First-principles data

With r²SCAN+U, we obtain for the gallium chromium vanadium oxide Ga2CrVO6 (R3) a constant-volume specific heat (Cv, 298 K) of 0.542 kJ/(kg K).
Calculations on MgGeF4 (C2) with r²SCAN+rVV10 yield a constant-volume specific heat (Cv, 298 K) of 0.724 kJ/(kg K).
Calculations on KPH2S2 (C2/c) with r²SCAN yield a constant-volume specific heat (Cv, 298 K) of 0.729 kJ/(kg K).
Calculations on the lithium barium gallium sulfide LiBa2GaS4 (P21/m) with r²SCAN+rVV10 yield a constant-volume specific heat (Cv, 298 K) of 0.381 kJ/(kg K).
Calculations on the potassium gold arsenide K3Au3As2 (R-3m) with r²SCAN+rVV10 yield a constant-volume specific heat (Cv, 298 K) of 0.226 kJ/(kg K).
With r²SCAN, we obtain for KZn2(BO3)Br2 (R32) a constant-volume specific heat (Cv, 298 K) of 0.450 kJ/(kg K).
Calculations on simmonsite Na2LiAlF6 with r²SCAN yield a constant-volume specific heat (Cv, 298 K) of 1.05 kJ/(kg K).
Calculations on rocksalt sodium chloride (Fm-3m) with r²SCAN yield a constant-volume specific heat (Cv, 298 K) of 0.815 kJ/(kg K).
With r²SCAN+rVV10, we obtain for the barium gadolinium copper selenide BaGdCuSe3 (Cmcm) a constant-volume specific heat (Cv, 298 K) of 0.244 kJ/(kg K).
Calculations on gallium metaphosphate (GaP3O9) (P21/c) with r²SCAN yield a constant-volume specific heat (Cv, 298 K) of 0.646 kJ/(kg K).
With r²SCAN, we obtain for Cu3PSe3S (Cm) a constant-volume specific heat (Cv, 298 K) of 0.377 kJ/(kg K).
With r²SCAN+rVV10, we obtain for SrTe2F10 (C2/c) a constant-volume specific heat (Cv, 298 K) of 0.516 kJ/(kg K).
Calculations on zinc metagermanate (ZnGeO3) (C2/c) with r²SCAN yield a constant-volume specific heat (Cv, 298 K) of 0.500 kJ/(kg K).
Calculations on the cesium calcium sulfide Cs6CaS4 (P63mc) with r²SCAN+rVV10 yield a constant-volume specific heat (Cv, 298 K) of 0.276 kJ/(kg K).
With r²SCAN, we obtain for Cu2CdSiTeS3 (Cm) a constant-volume specific heat (Cv, 298 K) of 0.368 kJ/(kg K).
Calculations on the palladium zirconium fluoride PdZrF6 (R-3) with r²SCAN yield a constant-volume specific heat (Cv, 298 K) of 0.547 kJ/(kg K).